{"compound": "Cd3Mg2Se3Te2", "space_group": "R3m", "system": "at 4 GPa", "method": "DFT (PBEsol)", "volume [Å3/atom]": 22.2}
{"compound": "Zr4NbCN4", "space_group": "R3m, no. 160", "method": "r²SCAN+rVV10", "calculated band gap [eV]": 0.00}
{"compound": "HoNi3B2", "space_group": "P6/mmm, no. 191", "method": "MACE-MPA-0 (machine-learned potential)", "remark": "not the ground state", "compression modulus [GPa]": 196}
{"compound": "VNi7", "space_group": "Fm-3m, no. 225", "system": "biaxial ε∥ = +3%, (001) plane", "method": "AM05+SOC", "calculated band gap [eV]": 0.00}
{"compound": "MgBeHg2Te4", "space_group": "P3m1, no. 156", "method": "PET-MAD-S 1.6 (machine-learned potential)", "arithmetic mean of the Voigt and Reuss shear moduli [GPa]": 14.79, "modulus of elasticity (Hill average) [GPa]": 39.58, "elastic stiffness constant C11 [GPa]": 57.90, "elastic stiffness constant C12 [GPa]": 32.07, "elastic stiffness constant C13 [GPa]": 25.99, "elastic stiffness constant C33 [GPa]": 85.17}
{"compound": "Pd4Co5", "space_group": "I4/mmm, no. 139", "system": "FM state", "method": "r²SCAN+SOC", "net magnetic moment μ [μ_B/atom]": 1.21}
{"compound": "Nb2Co2GeSi", "space_group": "Pmc21, no. 26", "method": "r2SCAN meta-GGA", "formation energy per atom [eV/atom]": -0.58}
{"compound": "CsKCuBrCl6", "space_group": "P4/nmm", "method": "MACE-MPA-0 (machine-learned potential)", "volume [Å3/atom]": 31.9}
{"compound": "Sc6S2OSe6", "space_group": "Imm2, no. 44", "system": "biaxial ε∥ = -2.4%, (001) plane", "method": "PET-MAD-S 1.6 (machine-learned potential)", "ΔE vs. the undeformed cell [meV/atom]": 2.818, "⟨σ∥⟩ (tension positive) [GPa]": -0.592}
{"compound": "CaMgPH", "space_group": "P63mc, no. 186", "method": "DFT (PBEsol)", "formation energy per atom [eV/atom]": -0.80}
{"compound": "K4WO5", "space_group": "I4, no. 79", "method": "HSE06+BSE", "ground-state direct-exciton binding energy [eV]": 1.625, "lowest optically allowed excitonic transition energy [eV]": 3.673, "BSE refractive index at 589 nm": 1.827}
{"compound": "YRu4Si6", "space_group": "I-42m, no. 121", "method": "PBEsol+DMFT", "maximum dynamically screened moment of a d shell in the paramagnetic state [μ_B]": 0.032, "maximum equal-time d-shell moment [μ_B]": 1.418, "mass enhancement m*/m": 1.068}